DFT results

* bare Ru(0001) versus amorphous Si$_3$N$_4$ with surface densities of 4.3 nm⁻² NH$_2$ and 4.3 nm⁻² NH, initial uptake of bis(ethylcyclopentadienyl)ruthenium after the inhibitor acetic acid (100 Pa; a layer with a one-molecule gap in each cell wherever it stays), gas-phase precursor at a pressure of 10 Pa: transition-state theory on r2SCAN+rVV10 (no better than guessing on published processes) (remark: this method missed its lab check on sticking probabilities; first steps on ideal surfaces, not a film's selectivity; one patch of a glass that a learned potential made; the slab has a lower form; this approach missed its lab check on selectivity; uptake on Ru(0001) is rough; uptake on Si3N4 is rough) log10 of the uptake rate on Ru(0001) over that on Si3N4 (150 °C) 23.4, log10 of the uptake rate on Ru(0001) over that on Si3N4 (250 °C) 18.8, log10 of the uptake rate on Ru(0001) over that on Si3N4 (350 °C) 15.8